Simulation summary

trigonal BaInP [P3m1]; DFT-HSE06; calculated bandgap 0.80 eV
ZrTiNb2N4 [Pmm2]; vdW-DF3-opt1; electronic density of states near the Fermi level (within about 0.2 eV) 0.376 states/eV per atom
tetragonal YHfZr₂ [P4/mmm]; DFT-r2SCAN; average volume per atom 24.8 Å3/atom
monoclinic CuPt₂Si [C2/m]; DFT-PBEsol; Cu-site bond length averaged over the 2 nearest neighbours 2.445 Å
tetragonal CaZnAl₆ [P4/mmm]; DFT-HSE06 (remark: without LO-TO splitting); highest-frequency Γ mode without LO–TO splitting 412 cm^-1
hexagonal VAuAl [P6₃/mmc]; PBEsol+DMFT (remark: not the ground state); largest paramagnetic-state d-shell local moment at long times 2.610 μB; maximum equal-time d-shell moment 2.992 μB
rhombohedral Ga₄AlN₄Sb [R3m]; DFT-HSE06; formation energy from the elements -0.46 eV/atom
trigonal VWS₃Se [P3m1]; HSE06+D3(BJ); bulk modulus 70 GPa